First-principles data

MnFeSi2 in P21 / the RPA on formation and cohesion (on r2SCAN's orbitals) (remark: from α-Mn) / compound formation energy from RPA total energies -0.304 eV atom⁻¹
Ag1 Au3 In1 in P21/m / the RPA on formation and cohesion (on r2SCAN's orbitals) (remark: from fcc In) / compound formation energy from RPA total energies -0.10 eV atom⁻¹
CaIn2SnN4 in I-42m / the RPA on formation and cohesion (on r2SCAN's orbitals) (remark: from fcc In and white Sn) / compound formation energy from RPA total energies -0.247 eV atom⁻¹
monoclinic thorium dicarbide / the RPA on formation and cohesion (on r2SCAN's orbitals) / compound formation energy from RPA total energies -0.26 eV atom⁻¹; vs observed: formation enthalpy -117.2 kJ/mol (monoclinic, 298 K)
K1 La1 Te2 in R-3m / the RPA on formation and cohesion (on r2SCAN's orbitals) / compound formation energy from RPA total energies -1.65 eV atom⁻¹
Co4ZnSi3 in R3 / the RPA on formation and cohesion (on r2SCAN's orbitals) (remark: from ferromagnetic hcp Co) / compound formation energy from RPA total energies -0.31 eV atom⁻¹
Cu1 P2 Sm1 in I4/mmm / the RPA on formation and cohesion (on r2SCAN's orbitals) / compound formation energy from RPA total energies -0.95 eV atom⁻¹
Ga3 K1 in I-4m2 / the RPA on formation and cohesion (on r2SCAN's orbitals) / compound formation energy from RPA total energies -0.19 eV atom⁻¹
Heusler Co2NbAl in Fm-3m / the RPA on formation and cohesion (on r2SCAN's orbitals) (remark: from ferromagnetic hcp Co) / compound formation energy from RPA total energies -0.356 eV atom⁻¹
zincblende zinc monosulfide / the RPA on formation and cohesion (on r2SCAN's orbitals) / compound formation energy from RPA total energies -1.03 eV atom⁻¹ / cohesive energy in the random-phase approximation 2.95 eV atom⁻¹; vs observed: formation enthalpy -49.2 kcal/mol, or -1.07 eV/atom (zinc blende, 298 K), cohesive energy 609 kJ/mol, or 3.16 eV per atom (zinc blende)
MnNiSi2 in P21 / the RPA on formation and cohesion (on r2SCAN's orbitals) (remark: from α-Mn) / compound formation energy from RPA total energies -0.33 eV atom⁻¹
Ag1 La1 Nb2 O7 in I-4m2 / the RPA on formation and cohesion (on r2SCAN's orbitals) / compound formation energy from RPA total energies -2.67 eV atom⁻¹
dolomite-type barium titanium borate in R-3 / the RPA on formation and cohesion (on r2SCAN's orbitals) (remark: from hcp Ti) / compound formation energy from RPA total energies -3.02 eV atom⁻¹
Ba1 O12 Si4 Sr3 in C2 / the RPA on formation and cohesion (on r2SCAN's orbitals) / compound formation energy from RPA total energies -3.24 eV atom⁻¹ / cohesive energy in the random-phase approximation 5.92 eV atom⁻¹
BeSiP2 in I-42d / the RPA on formation and cohesion (on r2SCAN's orbitals) / compound formation energy from RPA total energies -0.50 eV atom⁻¹ / cohesive energy in the random-phase approximation 4.08 eV atom⁻¹
rubidium hexafluoroiridate(V) in R-3m / the RPA on formation and cohesion (on r2SCAN's orbitals) / compound formation energy from RPA total energies -1.91 eV atom⁻¹